2×1 reconstruction of the clean Si(001) surface, reaction Si3H8(g) → Si2H5* + SiH3* (dissociative adsorption; the two halves go to facing atoms of two dimer rows) at whichever two nearby dimer atoms give the lowest path (bare Si and bare Si), lateral cell area of 2.36 nm²
functional: r2SCAN+rVV10
remark: a state with two lone dangling bonds may have a lower, spin-polarized form
d_Si–Si in the final state (FS), shorter of two bonds formed: 2.35 Å
d_Si–Si in the final state (FS), longer of two bonds formed: 2.35 Å